DFT results

[r2SCAN+SOC] Sr2InSn [P21/m] (remark: doubtful: it includes the strain energy of another functional's geometry): energy of formation = -0.71 eV/atom
[optB86b-vdW] TaMoSe4 [Pm] (remark: doubtful: it includes the strain energy of another functional's geometry): energy of formation = -0.74 eV/atom
[optPBE-vdW] Sc2Rh4ZnSn intermetallic [R-3m] (remark: doubtful: it includes the strain energy of another functional's geometry): energy of formation = -0.84 eV/atom
[MS0] nickel gallium selenide Ni5GaSe2 [I4/mmm], 2D sheet, 1 layer (remark: doubtful: it includes the strain energy of another functional's geometry): energy of formation = -0.35 eV/atom
[MACE-MPA-0 (machine-learned potential)] NbAu2Zn3 intermetallic [P4/mmm]: energy of formation = -0.16 eV/atom
[hybrid DFT (HSE06)] manganese rhodium antimonide Mn2Rh3Sb [P-3m1] (remark: doubtful: it includes the strain energy of another functional's geometry): energy of formation = -0.73 eV/atom
[PET-OMAD-S (machine-learned potential)] TaV3Cu2 intermetallic [Amm2]: energy of formation = 0.07 eV/atom
[rev-vdW-DF2] GeO [Pca21]: energy of formation = -1.33 eV/atom; vs experiment: GeO (phase not stated): formation enthalpy -1.3 eV/atom (298 K)
[r2SCAN-L] Sn2HgBi2 intermetallic [P-1] (remark: doubtful: it includes the strain energy of another functional's geometry): energy of formation = 0.15 eV/atom
[DFT-PBEsol] Hf4Ir3RhCo4Ga4 [P-43m]: energy of formation = -0.66 eV/atom
[PET-OMAD-S (machine-learned potential)] La2Y3 intermetallic [R-3m]: energy of formation = 0.07 eV/atom
[DFT (LDA)] magnesium yttrium carbide Mg2Y6C [C2/m] (remark: doubtful: it includes the strain energy of another functional's geometry): energy of formation = -0.13 eV/atom
[DFT (r2SCAN)] zirconium rhodium nitride Zr3RhN [Cmcm]: energy of formation = -1.20 eV/atom
[PET-OMAD-S (machine-learned potential)] Zn4Hg4SeSTe6 [Cm]: energy of formation = -0.29 eV/atom
[vdW-DF3-opt1] Sc5RhAg4 intermetallic [P4/mmm] (remark: doubtful: it includes the strain energy of another functional's geometry): energy of formation = -0.46 eV/atom
[hybrid DFT (HSE06)] Ga4Ge2SeS [I-4]: energy of formation = -0.35 eV/atom
[BEEF-vdW] Ba2Mg5Ag5 intermetallic [Pmmm]: energy of formation = -0.22 eV/atom
[SevenNet-0 (machine-learned potential)] Ag8Cu intermetallic [C2/m]: energy of formation = 0.03 eV/atom
[hybrid DFT (HSE06)] YB2C2 [I4/mcm] (remark: doubtful: it includes the strain energy of another functional's geometry): energy of formation = -0.51 eV/atom
[DFT (LDA)] silver palladium fluoride Ag2PdF4 [P21/c] (remark: doubtful: it includes the strain energy of another functional's geometry): energy of formation = -1.18 eV/atom
[DFT (r2SCAN)] CrTiSiN [R3m]: energy of formation = -0.76 eV/atom
[DFT-PBEsol] SrCaMg4Ag2 intermetallic [Pmm2]: energy of formation = -0.16 eV/atom
[r2SCAN+SOC] magnesium cadmium mercury selenide MgCd2HgSe4 [I-42m]: energy of formation = -0.81 eV/atom
[DFT-PBEsol] cubic Gd2O3: energy of formation = -3.54 eV/atom; vs experiment: formation enthalpy -1826.9 kJ/mol (cubic, 298 K)